Calculated properties

Crystal, Symmetry, Functional, Remark, ΔE_mix vs. Cm SnTaNbO6 and Cm SnTaNbS6 [meV atom⁻¹]
SnTaNbS4O2, #8, SevenNet-0 (machine-learned potential), doubtful: the cell and its end members may not have kept one structure, -57.67